crystal  space group  case  theory  result  experiment
Cu3 K1 Na2 P2  #166  neutral vacant copper site (VCu), Cu-rich conditions  DFT-r2SCAN  E_f 1.3 eV  -
ZnO2  Pa-3  -  DFT-HSE06  net magnetic moment μ 0.0 μB per atom  -
Hg1 Se4 Te1 Zn4  #44  -  r²SCAN+rVV10  net magnetic moment μ 0.0 μB per atom  -
Y3Sc2Ga3O12  Ia-3d  -  DFT-PBEsol  density 5.24 g/cc; formation energy with respect to competing phases -16 meV/atom  density 5.2 g/cm³ (garnet)
GaAl2As3  P3m1  -  r²SCAN+rVV10  calculated lowest direct bandgap 1.68 eV  -
N2 Sb1 Zr2  #164  -  DFT-PBEsol  shear elastic modulus 34 GPa; Young's modulus E 95 GPa  -
P3 Pt6 Rh2  #109  -  DFT-r2SCAN  shear elastic modulus 57 GPa; Young's modulus E 159 GPa  -
S2 Si1 Ta4  #140  -  DFT-r2SCAN  net magnetic moment μ 0.0 μB per atom  -
ThMgAl44Si14  P4/m  -  DFT-r2SCAN  average volume per atom 16 Å³ per atom  -
HfTa2C3  Immm  -  DFT-PBEsol  bulk modulus 314 GPa  -
Hf2Ta6B6C5  P-6m2  -  DFT-r2SCAN  density 13.08 g/cc; formation energy with respect to competing phases 96 meV/atom; cohesive energy E_c 7.87 eV atom⁻¹; electronic density of states at the Fermi level N(E_F) 0.20 per eV per atom  -
Ga7 Ge3 N13 Zn3  #173  -  DD-RSH-CAM with spin-orbit coupling  calculated E_g^dir − E_g (DD-RSH-CAM) 0.00 eV  -